First-principles data

compound; system; theory; remark; result
CH3CH(CH2)NCHCNCCH2 adsorbed on Ni-terminated δ-Ni2Si(100) (axes b < a < c); -; r²SCAN+rVV10//rev-vdW-DF2; the same calculation in rev-vdW-DF2 missed its lab check; formation energy (against CH4(g), NH3(g) and H2(g)) 9.35 eV
amorphous Ga-Zn-O (Ga:Zn = 1:5) containing one interstitial O2 molecule; averaged over sites adjacent to voids, EF at the CBM, relative to O2 gas; DD-PBE0; "a learned potential made the glass; not checked against measurements, and a related check on crystals missed; without dispersion"; "formation energy (charge 0) 0.86 eV; formation energy (charge -1) -0.55 eV; formation energy (charge -2) -1.68 eV"
F on O's site in amorphous In-Ga oxide (In:Ga = 2:1); at an O site originally bonded to Ga at 1.87 Å, Ga at 1.92 Å, In at 2.24 Å, Fermi level at the conduction band minimum, against ½F2 and ½O2; DD-PBE0; "a learned potential made the glass; not checked against measurements; one site in one model; may include the glass's own relaxation; includes a lasting rearrangement of the glass"; formation energy (charge -1) -0.30 eV
RuO(PhEt) adsorbed on Ru(10-15); PhEt: ethylbenzene; RPBE//rev-vdW-DF2; the same calculation in rev-vdW-DF2 missed its lab check; formation energy (against Ru(s), CH4(g), H2O(g) and H2(g)) 8.09 eV
amorphous indium zinc oxide (1:2 In:Zn) with one O replaced by N; O site originally coordinated by three Zn (1.92, 1.99, 2.08 Å) and one In (2.10 Å), EF at the CBM, referenced to ½N2 and ½O2; HSE06; "a learned potential made the glass; not checked against measurements, and a related check on crystals missed; one site in one model"; "formation energy (charge +1) 4.65 eV; formation energy (charge -1) 3.87 eV"
adsorbed OH on CoSi(100) (mixed Co/Si termination, 15.4 Si/nm² preadsorbed); periodic surface cell of 1.17 square nanometres; r²SCAN+rVV10//rev-vdW-DF2; "the same calculation in rev-vdW-DF2 missed its lab check on clean surfaces; the surface itself rearranges; the slab's lower magnetic state isn't used"; formation energy (against H2O(g) and H2(g)) -1.27 eV
interstitial O in amorphous In-Ga-Zn oxide (In:Ga:Zn = 10:1:1); at a site where it rests at charge 0 as a peroxide ion, with O bonded to In at 2.28 Å, In at 2.28 Å, and O bonded to Ga at 1.92 Å, In at 2.23 Å, In at 2.60 Å, Fermi level at the conduction band minimum, against ½O2; r2SCAN; "a learned potential made the glass; not checked against measurements, and a related check on crystals missed; a single hole may be bound too weakly; one site in one model; includes a lasting rearrangement of the glass"; formation energy (charge -1) 0.52 eV
single water molecule incorporated molecularly or as two hydroxyl groups in amorphous indium gallium zinc oxide (In:Ga:Zn = 1:1:2); mean over sites beside voids, Fermi level at the conduction band minimum, against water vapour; r2SCAN; "a learned potential made the glass; not checked against measurements, and a related check on crystals missed; without dispersion"; "formation energy (charge 0, as two hydroxyls) -1.31 eV; formation energy (charge 0, as a whole molecule) -0.75 eV"
Ti(NH2)F3 on the N/Ti-terminated (100) surface of TiN; -; rev-vdW-DF2; this method missed its lab check; formation energy (against Ti(s), HF(g), NH3(g) and H2(g)) -8.00 eV
Ta((CH3)3CN) on the Si-terminated TaSi2(10-12) surface; -; RPBE//rev-vdW-DF2; the same calculation in rev-vdW-DF2 missed its lab check; formation energy (against Ta(s), CH4(g), NH3(g) and H2(g)) 3.41 eV
cyclo[C(CH2CH3)(SiH2)CHCHCHCH] adsorbate on IrSi(011) with Si termination (axes b < a < c); -; optB88-vdW//rev-vdW-DF2; the same calculation in rev-vdW-DF2 missed its lab check; formation energy (against CH4(g), SiH4(g) and H2(g)) 4.60 eV
SiHCl2 surface species on tetragonal MoSi2(110) with Mo and Si in the outermost layer; -; RPBE//rev-vdW-DF2; the same calculation in rev-vdW-DF2 missed its lab check; formation energy (against HCl(g), SiH4(g) and H2(g)) -1.80 eV
H_i defect in amorphous In-Zn oxide, cation ratio In:Zn = 1:5; site-averaged, EF at the CBM, relative to ½H2; HISS; "a learned potential made the glass; not checked against measurements"; "formation energy (charge +1) -0.59 eV; formation energy (charge -1, counting only the hydride at -1) 0.67 eV"
SiH2OH/Mo(110) adsorption system; -; optB88-vdW//rev-vdW-DF2; "the same calculation in rev-vdW-DF2 missed its lab check; some starts fell apart, so it may be short-lived"; formation energy (against H2O(g), SiH4(g) and H2(g)) -2.76 eV
Ta(CH3CH(CH2)CH3)Br4 adsorbed on Al-terminated Al3Ta(110); -; optB88-vdW//rev-vdW-DF2; the same calculation in rev-vdW-DF2 missed its lab check; formation energy (against Ta(s), HBr(g), CH4(g) and H2(g)) -2.86 eV
CH3CH(C)NCHC adsorbed on Ni(111); -; r²SCAN+rVV10//rev-vdW-DF2; the same calculation in rev-vdW-DF2 missed its lab check; formation energy (against CH4(g), NH3(g) and H2(g)) 6.66 eV